First-principles data

With PBEsol, we obtain for NbMoN [P3m1] a formation energy per atom of -0.61 eV atom⁻¹.